When Sr5Si2Sb [I4/mcm, #140] is calculated with r2SCAN meta-GGA, the ratio of bulk to shear moduli (K/G) is 1.33, the vl is 4.31 km/s, the transverse sound velocity is 2.64 km/s, the average speed of sound is 2.92 km/s, the Debye characteristic temperature is 270 K and the lower limit of lattice thermal conductivity is 0.52 W/(m K).
We ran r2SCAN meta-GGA on FeRhPt4 [P-1, #2] and found that its ΔHf is -0.15 eV atom⁻¹.
When YBi7Ti6O24 [P1, #1] is calculated with r2SCAN meta-GGA, the mean Bader charge on yttrium atoms is 2.26 e, the mean Bader charge on bismuth atoms is 1.99 e, the mean Bader charge on titanium atoms is 2.31 e and the mean Bader charge on oxygen atoms is -1.25 e.
We ran r2SCAN meta-GGA on SrCaBiF2 [I4mm, #107] (remark: metallic, and in good metals electrons carry most of the heat) and found that its ratio of bulk to shear moduli (K/G) is 2.06, its vl is 3.84 km/s, its transverse sound velocity is 2.08 km/s, its average speed of sound is 2.32 km/s, its Debye characteristic temperature is 247 K and its lower limit of lattice thermal conductivity is 0.57 W/(m K).